Computed values

r2SCAN ΔSCF on r2SCAN+rVV10 geometries predicts that an N atom (in C2H6N; bonded to 2 C, and to Si of the surface) of reacted ZrCp(NMe2)3 (split into C9H17N2Zr (on O) and C2H6N (on Si)) on dehydrated a-SiO2 (strained, exposed Si sites, 1.4 free OH nm⁻²) (θ = 0.69 nm⁻²) (remark: its lab check passed, but had no case like this; one small patch, and a learned potential made the glass; the surface is metastable, as it has a lower form; other products may be lower) has a core-level N 1s binding energy (from the vacuum level of the adsorbate-free surface, calibrated to one measured line) of 404.14 eV.
LAK on r2SCAN geometries predicts that an In atom (bonded to 5 O at 2.05 to 2.24 Å) in low-density non-crystalline InGaZnO4 (mass density 4.75 g/cm³) (sample 5, generated by quenching, no defect introduced) (remark: such values missed their lab check, which had only other elements; a learned potential made the glass; the sign means little, as η is near 1) has a quadrupole coupling C_Q of ¹¹⁵In of 228 MHz.